First-principles data

r2SCAN+rVV10 predicts that triclinic RhNb2O7 in P1, triclinic has a crystallographic density D_x of 5.81 g/cm^3, an energy above the convex hull of competing phases of 87 meV atom⁻¹ and a cohesion energy of 6.20 eV per atom. r2SCAN predicts that orthorhombic Sr7LaTi2V6O24 in Amm2, orthorhombic has a crystallographic density D_x of 5.53 g/cm^3, an energy above the convex hull of competing phases of 1 meV atom⁻¹, a cohesion energy of 6.23 eV per atom and a total DOS at the Fermi energy of 0.16 per eV per atom. r2SCAN gives monoclinic B (elemental boron) in C2/m, monoclinic (NM calculation) a crystallographic density D_x of 2.46 g/cm^3 and a cohesion energy of 6.10 eV per atom. As measured, B (phase not stated) has a density of 2.3 g/cm³ (crystalline). As measured, B (rhombohedral, R-3m) has a cohesive energy of 5.77 eV per atom. r2SCAN+rVV10 gives Sc4As2S3 in P-1 a crystallographic density D_x of 3.76 g/cm^3, an energy above the convex hull of competing phases of 40 meV atom⁻¹, a cohesion energy of 5.48 eV per atom and a total DOS at the Fermi energy of 0.01 per eV per atom. r2SCAN+rVV10 gives triclinic YCoGaTe5 in P1, triclinic a crystallographic density D_x of 6.00 g/cm^3, an energy above the convex hull of competing phases of 46 meV atom⁻¹, a cohesion energy of 3.78 eV per atom and a total DOS at the Fermi energy of 0.22 per eV per atom. r2SCAN predicts that monoclinic Cu2Zr2O5 in P21, monoclinic (NM calculation) has a crystallographic density D_x of 6.03 g/cm^3 and a cohesion energy of 6.31 eV per atom. r2SCAN gives Ba4ZrIr2O12 in R-3m a crystallographic density D_x of 7.50 g/cm^3, an energy above the convex hull of competing phases of -18 meV atom⁻¹ and a cohesion energy of 5.65 eV per atom. r2SCAN+U predicts that MnIr2O5 in C2/m has a crystallographic density D_x of 9.88 g/cm^3, an energy above the convex hull of competing phases of 79 meV atom⁻¹ and a total DOS at the Fermi energy of 0.38 per eV per atom. r2SCAN gives triclinic AgOF in P-1, triclinic a crystallographic density D_x of 5.29 g/cm^3, an energy above the convex hull of competing phases of 48 meV atom⁻¹ and a cohesion energy of 2.91 eV per atom. r2SCAN predicts that rhombohedral FePd3Ga4 in R3, rhombohedral has a crystallographic density D_x of 9.38 g/cm^3, an energy above the convex hull of competing phases of 71 meV atom⁻¹, a cohesion energy of 3.99 eV per atom and a total DOS at the Fermi energy of 0.39 per eV per atom. revTPSS predicts that tetragonal Mn6GaGe in P4/mmm, tetragonal has a crystallographic density D_x of 8.08 g/cm^3 and a total DOS at the Fermi energy of 0.68 per eV per atom. r2SCAN+rVV10 gives hexagonal FeAl3O6 in P-6m2, hexagonal a crystallographic density D_x of 4.09 g/cm^3, an energy above the convex hull of competing phases of 172 meV atom⁻¹ and a cohesion energy of 6.11 eV per atom. r2SCAN+rVV10 gives PdTiS2 in P-1 a crystallographic density D_x of 5.23 g/cm^3, an energy above the convex hull of competing phases of 52 meV atom⁻¹, a cohesion energy of 5.00 eV per atom and a total DOS at the Fermi energy of 0.46 per eV per atom. r2SCAN+rVV10 predicts that monoclinic Sc2Se3 (scandium sesquiselenide) in C2/m, monoclinic has a crystallographic density D_x of 4.57 g/cm^3 and a cohesion energy of 5.28 eV per atom. When Sc2Se3 (Fddd) is measured, the cohesive energy is 4.91 eV per atom (heats of formation). When Sc2Se3 (Sc2S3 type, orthorhombic, Fddd) is measured, the density is 4.55 g/cm³ (298 K). r2SCAN+rVV10 predicts that rhombohedral NiGaTe2 in R-3m, rhombohedral has a crystallographic density D_x of 6.93 g/cm^3, a cohesion energy of 3.53 eV per atom and a total DOS at the Fermi energy of 0.427 per eV per atom. r2SCAN predicts that trigonal PdHf2O6 in P321, trigonal has a crystallographic density D_x of 8.73 g/cm^3, an energy above the convex hull of competing phases of 48 meV atom⁻¹ and a cohesion energy of 6.40 eV per atom.